With HSE06 on r²SCAN geometries, we obtain for a Zn atom (bonded to 4 O; 2.70 Å from the defect) at an O vacancy holding one H (charge +1; as H on metal; the missing O was bonded to 1 In, 2 Ga and 1 Zn; nearest metals Ga at 1.7 Å, In at 2.5 Å, Ga at 2.6 Å, Zn at 2.7 Å and Ga at 3.4 Å) in a-InGaZnO₄ at a low density of 5.53 g/cm³ (remark: such values missed their lab check; a learned potential made the glass) a quadrupole coupling C_Q of ⁶⁷Zn of -37.3 MHz. Calculations on a Zn atom (bonded to 4 O; 3.76 Å from the defect) (the lower in coupling of 2 such) at an O vacancy (charge 0; the missing O was bonded to 1 In, 1 Ga and 2 Zn; nearest metals Ga at 1.7 Å, Zn at 1.7 Å, Zn at 1.9 Å, In at 2.8 Å and Ga at 3.5 Å) in amorphous multicomponent oxide with In, Ga and Zn cations in a mole ratio of 1:3:6 with HSE06 on r²SCAN geometries (remark: such values missed their lab check; a learned potential made the glass; the sign means little, as η is near 1) yield a quadrupole coupling C_Q of ⁶⁷Zn of -14.1 MHz.